Compound  Space group  Case  Functional  Remark  Result
orthorhombic CsRb$_{4}$GeAs$_{3}$  Pnma  temperature: 300  Boltzmann equation in r2SCAN  -  mean κ$_{lat}$ at T = 300 K obtained by solving the phonon Boltzmann equation with r2SCAN force constants 0.37 W m⁻¹ K⁻¹; minimum over directions of the lattice thermal conductivity κ$_{l}$ at 300 K from r2SCAN Boltzmann transport 0.28 W m⁻¹ K⁻¹; κ$_{ph}$ anisotropy ratio (max/min, 300 K, r2SCAN-BTE) 1.71; mode-averaged phonon linewidth normalized by frequency at 300 K with the r2SCAN meta-GGA 4.6 %; r2SCAN coherence fraction κ$_{C}$/(κ$_{P}$ + κ$_{C}$) at 300 K 37 %
monoclinic Y$_{2}$MnO$_{5}$  C2/m  temperature: 300  Boltzmann equation in r2SCAN  without scattering by spins  mean κ$_{lat}$ at T = 300 K obtained by solving the phonon Boltzmann equation with r2SCAN force constants 16.29 W m⁻¹ K⁻¹; lattice thermal conductivity along the least conductive direction at 300 K (r2SCAN) 12.3 W m⁻¹ K⁻¹; κ$_{ph}$ anisotropy ratio (max/min, 300 K, r2SCAN-BTE) 1.51
Cs2Cd3Te4  Ibam  temperature: 300  Boltzmann equation in r2SCAN+rVV10  -  mean κ$_{lat}$ at T = 300 K obtained by solving the phonon Boltzmann equation with r2SCAN force constants 0.53 W m⁻¹ K⁻¹; minimum over directions of the lattice thermal conductivity κ$_{l}$ at 300 K from r2SCAN Boltzmann transport 0.44 W m⁻¹ K⁻¹; κ$_{ph}$ anisotropy ratio (max/min, 300 K, r2SCAN-BTE) 1.31; mean phonon Γ/ω (r2SCAN+vdW, 300 K) 3.7 %; proportion of κ$_{lat}$ due to interband phonon tunnelling at 300 K (r2SCAN with vdW interactions) 20 %
CsCu2NbTe4  C2  temperature: 300  Boltzmann equation in r2SCAN+rVV10  -  mean κ$_{lat}$ at T = 300 K obtained by solving the phonon Boltzmann equation with r2SCAN force constants 0.64 W m⁻¹ K⁻¹; minimum over directions of the lattice thermal conductivity κ$_{l}$ at 300 K from r2SCAN Boltzmann transport 0.32 W m⁻¹ K⁻¹; κ$_{ph}$ anisotropy ratio (max/min, 300 K, r2SCAN-BTE) 3.12; r2SCAN BTE mode-averaged phonon linewidth normalized by frequency at 300 K 2.00 %; coherence fraction κ$_{C}$/(κ$_{P}$ + κ$_{C}$) at 300 K from r2SCAN BTE calculations 10.44 %